- InGeP (P63mc, No. 186): r²SCAN+D3(BJ) (remark: doubtful: it includes the strain energy of another functional's geometry) ΔHf 0.1 eV per atom
- V2Se5 (Pmmn, No. 59): rev-vdW-DF2 (remark: doubtful: it includes the strain energy of another functional's geometry) ΔHf -0.3 eV per atom
- K4NiP2 (R-3m, No. 166): GGA-PBEsol (remark: not the ground state) ΔHf -0.2 eV per atom
- NiTa2Se6 (C2/m, No. 12): LDA (remark: doubtful: it includes the strain energy of another functional's geometry) ΔHf -0.7 eV per atom